Calculated properties

Q: What does r2SCAN meta-GGA give for GeSc2Te [P6_3/mmc] (uniaxial strain ε = +3.6% along [11-20]) (remark: without LO-TO splitting)?
A: The top zone-centre optical mode is 266 cm^-1.

Q: What does r2SCAN meta-GGA give for NiCu2In4 [R-3m] (+2% biaxial strain in the (0001) plane)?
A: The a is 4.310 Å, the unit-cell edge length c is 25.53 Å, the ρ_calc is 7.826 g cm⁻³, the average distance from each atom to its closest neighbor is 2.559 Å, the smallest first-neighbour distance of copper is 2.387 Å and the first-shell Cu bond distance (max.) is 2.808 Å.

Task: estimate the r2SCAN meta-GGA result for Ag2F6GaIn [C2/m] (remark: doubtful: two programs disagree under PBEsol).
Answer: conduction-band effective mass 0.68 mₑ

Q: What does HISS give for MgRhScSn [F-43m] (remark: doubtful)?
A: The mean magnitude of the group velocity on the Fermi surface is 8.205 10⁵ m/s.